Computed values

| Compound | Space group | Functional | CBM effective mass [m_0] |
|---|---|---|---|
| Ga7As4Sb3 | R3 | hybrid DFT (HSE06) | 0.05 |